Simulation summary

With WC, we obtain for L12 Pt3Sn (space group Pm-3m) (-2% biaxial strain in the (001) plane) a density of states within about 0.2 eV of the Fermi level of 0.288 states/eV per atom and a mean Fermi velocity of 3.268 10⁵ m/s.
Calculations on orthorhombic SnGe₅ (space group Imm2, #44) (+4.5% equibiaxial strain in (010)) with rSCAN yield a density of states within about 0.2 eV of the Fermi level of 0.051 states/eV per atom.
Calculations on orthorhombic NbCuNi₆ (space group Cmmm, #65) (ε_biax = -3% in the (001) plane, all other strains zero) with MN15-L yield a density of states within about 0.2 eV of the Fermi level of 0.856 states/eV per atom.
Calculations on tetragonal V₄WRu (space group P4/mmm, #123) with optB88-vdW yield a density of states within about 0.2 eV of the Fermi level of 0.600 states/eV per atom.
Calculations on cubic Zr₆InGa (space group Pm-3, #200) with rev-vdW-DF2 yield a density of states within about 0.2 eV of the Fermi level of 1.162 states/eV per atom.
With r²SCAN, we obtain for BaPdBiO6 (space group P312) (on the lattice of BaPdSbO6) a density of states within about 0.2 eV of the Fermi level of 0.953 states/eV per atom.
Calculations on orthorhombic Ca₂CoO₃ (space group Immm, #71) with GGA-PBEsol yield a density of states within about 0.2 eV of the Fermi level of 0.492 states/eV per atom, a spin polarisation near the Fermi level of -78.22 % and a largest spin moment on one atom of 0.939 μB.
Calculations on tetragonal MnFe₂Co₃ (space group P4/mmm, #123) (ε_biax = +2.4% in the (110) plane, all other strains zero) with HISS yield a density of states within about 0.2 eV of the Fermi level of 0.242 states/eV per atom, a spin polarisation near the Fermi level of -24.09 %, a largest spin moment on one atom of 3.965 μB, an energy relative to the unstrained cell of 11.98 meV/atom and a mean in-plane stress, positive in tension of 6.568 GPa.
Calculations on monoclinic Hf₄InGa (space group C2/m, #12) with vdW-DF3-opt1 yield a density of states within about 0.2 eV of the Fermi level of 0.600 states/eV per atom.
Calculations on cubic SrCaCu₂ (space group Fm-3m, #225) with optPBE-vdW yield a density of states within about 0.2 eV of the Fermi level of 0.802 states/eV per atom and a mean Fermi velocity of 5.283 10⁵ m/s.
With GGA-PBEsol, we obtain for cubic Co₃Ge (space group Pm-3m, #221) a density of states within about 0.2 eV of the Fermi level of 1.682 states/eV per atom, a mean Fermi velocity of 1.445 10⁵ m/s, a spin polarisation near the Fermi level of -53.44 % and a largest spin moment on one atom of 0.920 μB.
Calculations on trigonal ZrSeTe (space group P-3m1, #164) with rVV10 yield a density of states within about 0.2 eV of the Fermi level of 0.284 states/eV per atom.